Calculated properties

aqueous cleavage of the Si-O bond of Si(OH)2-O in the ring Si(OH)2O(SiH2O)3 (a cluster model of SiO2) by F⁻, 3 further explicit waters, etchant at 1 mol/L, associative path by PBE0-D3(BJ)/SMD//B3LYP-D4 (remark: this method missed its lab check) => ΔG of the reactant complex vs. separated reactants (25 °C) 12.5 kJ mol⁻¹, ΔG‡(TS1) vs. separated reactants (Si–F formation, 25 °C) 39.5 kJ mol⁻¹, ΔG_IM relative to the sum of the isolated reactants (adduct intermediate, T = 25 °C) 32.6 kJ mol⁻¹, Gibbs free energy of TS2 (Si–O bond cleavage) relative to the separated reactants at 25 °C 60.8 kJ mol⁻¹, G(product complex) − G(separated reactants) at 25 °C 26.4 kJ mol⁻¹
aqueous cleavage of the Ge-H bond of GeH(GeH3)2-H (a cluster model of germanium) by water (helped by HF), 3 further explicit waters, etchant at 1 mol/L, direct path with no adduct by LC-ωPBE-D3(BJ)/SMD//B3LYP-D4 (remark: this method missed its lab check) => ΔG of the reactant complex vs. separated reactants (25 °C) 23.7 kJ mol⁻¹, Gibbs free energy of activation for Ge–O bond formation, Ge–H bond cleavage and H transfer at 25 °C relative to the separated reactants 155.6 kJ mol⁻¹, G(product complex) − G(separated reactants) at 25 °C 22.9 kJ mol⁻¹
Si–O bond cleavage in Si(OH)₃-OAs(OH)₂ (a cluster model of As-doped oxide) by HF₂⁻ in aqueous solution, 3 further explicit waters, etchant at 1 mol/L, associative path by ωB97M-V/SMD//B3LYP-D4 (remark: this method missed its lab check) => ΔG of the reactant complex vs. separated reactants (25 °C) 18.3 kJ mol⁻¹, ΔG at 25 °C from the separated reactants to the first transition state (Si–F bond formation with hydrogen transfer) 52.2 kJ mol⁻¹, ΔG(INT1, adduct) at 25 °C relative to separated reactants 30.5 kJ mol⁻¹, ΔG‡(TS2, H transfer) measured from the separated reactants at 25 °C 32.9 kJ mol⁻¹, relative Gibbs energy of the adduct INT2 (25 °C, separated reactants as zero) 31.9 kJ mol⁻¹, Gibbs free energy change from the isolated reactants to transition state 3 (silicon–oxygen bond scission) at 25 °C 32.6 kJ mol⁻¹
aqueous cleavage of the Si-Si bond of SiF-Si across the dimer of a nine-atom cage cut from Si(100) and capped with H (a cluster model of silicon) by F⁻, 3 further explicit waters, etchant at 1 mol/L, associative path by ωB97M-V/SMD//B3LYP-D4 (remark: this method missed its lab check) => ΔG of the reactant complex vs. separated reactants (25 °C) 33.3 kJ mol⁻¹, ΔG(INT1, adduct) at 25 °C relative to separated reactants 18.0 kJ mol⁻¹, free energy of intermediate 2, with the bond cleaved and a new group on the centre, relative to the isolated reactants at 25 °C 26.5 kJ mol⁻¹, relative free energy ΔG of the bond-cleaved intermediate Int3 bearing a new group on the centre at 25 °C (separated reactants taken as zero) 25.6 kJ mol⁻¹, fourth transition-state free energy with respect to infinitely separated reactants (hydrogen transfer, 25 °C) 40.2 kJ mol⁻¹, G(product complex) − G(separated reactants) at 25 °C -94.3 kJ mol⁻¹